{"compound": "BaBi7Ti6O24", "space_group": "No. 1", "method": "r2SCAN", "mean electron effective mass [electron masses]": 2.90}
{"compound": "Fe5Co2", "space_group": "C2/m", "method": "r2SCAN", "formation energy [eV per atom]": -0.12}
{"compound": "BaSr2Pd", "space_group": "No. 63", "method": "r²SCAN+rVV10", "elastic constant (C11) [GPa]": 40.0, "elastic constant (C12) [GPa]": 12.2, "elastic constant (C13) [GPa]": 14.9, "elastic constant (C22) [GPa]": 27.1, "elastic constant (C23) [GPa]": 8.3, "elastic constant (C33) [GPa]": 24.9}
{"compound": "Li2CoSnO4", "space_group": "No. 5", "method": "r²SCAN+U", "nearest neighbours (Sn–O) [Å]": 2.03, "nearest neighbours (Li–O) [Å]": 2.08, "nearest neighbours (Co–O) [Å]": 2.09}